Formula  System  Functional  Remark  Calculated band gap of the pristine host [eV]
cubic SrTiO3 (Pm-3m) with La on 6.25% of the Sr sites (1.0×10²¹ cm⁻³)  periodic array of neutral dopants, at the undoped r2SCAN lattice, no spin-orbit coupling  LAK on r²SCAN geometries  not checked against measurements  2.494